formula, case, theory, remark, result
reaction Ru(CF3C(O)CC(CF3)O)(hfac)(CO)2* → Ru(hfac)(CO)2* + CF3C(O)CC(CF3)O* on Ru(0001), hfac: hexafluoroacetylacetonate, RPBE//rev-vdW-DF2, this method puts whole depositions too far uphill, ΔrE for separately adsorbed species -0.90 eV
the reaction N2* → 2 N* on Mo(110) precovered with 23.2 B per nm², 1.12 nm² cell, optB88-vdW//rev-vdW-DF2, not checked against measurements, ΔrE for separately adsorbed species -2.27 eV
dissociation of adsorbed SiBr₃CH₃ into adsorbed SiBr₃ and CH₃ on the Si-terminated C54 TiSi₂(111) surface, -, r2SCAN+rVV10//rev-vdW-DF2, not checked against measurements, ΔrE for separately adsorbed species -0.27 eV
clean (111) facet of Cu, "reaction MoOCl4 → MoOCl3* + Cl*, surface cell area 0.88 nm²", RPBE//r2SCAN+rVV10, not checked against measurements, adsorbed-product state energy with respect to the isolated reactants -0.39 eV
amorphous Si3N4 with 4.3 NH2 and 4.3 NH per nm², "reaction N-H* + Ru(tmm)(CO)3 → N-Ru(CO)3(tmm·H)* (Ru(tmm)(CO)3 = tricarbonyl(trimethylenemethane)ruthenium) at a full inhibitor layer of benzoic acid (bound by PhCOOH + NH2* → C7H5O2* + NH3; 4.3 per nm²), less one molecule per cell,, 1.16 nm² cell", HSE06-D3(BJ)//r2SCAN+rVV10, not checked against measurements; its edge-sharing tetrahedra may be unusually reactive; one patch of a glass that a learned potential made; the slab has a lower form, adsorbed-product state energy with respect to the isolated reactants 1.92 eV
the reaction CH2CCH* → CHCCH* + H* on W(110), -, rev-vdW-DF2, not checked against measurements, ΔrE for separately adsorbed species -0.21 eV
F-covered Si(111), "reaction H(g) + F* → HF(g) (abstraction by a radical) at a surface Si atom, 1.15 nm² cell", r2SCAN+rVV10, not checked against measurements, "net reaction energy including product desorption, from separated reactants to separated products -0.24 eV"
a-SiO₂ (4.1 OH/nm²), "reaction O-H* + MoOF4 → O-MoF4(OH)*, surface cell area 1.45 nm²", optB88-vdW//r2SCAN+rVV10, not checked against measurements; one patch of a glass that a learned potential made; the slab has a lower form, adsorbed-product state energy with respect to the isolated reactants -0.40 eV